DFT results

[PBEsol+SOC] Na5 O6 Pu1 (C2/m) (remark: doubtful: the moment doesn't fit the electron count, so bands are partly filled on this k-mesh): maximum local spin moment = 1.138 Bohr magnetons, maximum absolute site-resolved orbital moment m_orb = 0.689 Bohr magnetons
[r2SCAN+D3(BJ)-ATM] Ag1 Cl3 K1 (C2/c), neutral chlorine vacancy (V_Cl) (2-fold site), 30-atom supercell: maximum local spin moment = 0.223 Bohr magnetons